According to DFT (PBEsol), Ti2NbAl3 (Cmmm) has a density of states N(E) averaged over approximately EF ± 0.4 eV of 0.700 states/eV per atom. According to DFT (r2SCAN), a V_Sn (q = 0) center in PtRh2Sn (P4/mmm, no. 123) (32-atom cell) has a density of states N(E) averaged over approximately EF ± 0.4 eV of 0.857 states/eV per atom.